DFT results

According to PBEsol, Fr2Cs3HBr4 [Cm] (remark: doubtful: the cell and its end members may not have kept one structure) has an E_mix (ref. Fr5HBr4 and Cs5HBr4, both I4/m) of 0.761 meV/atom.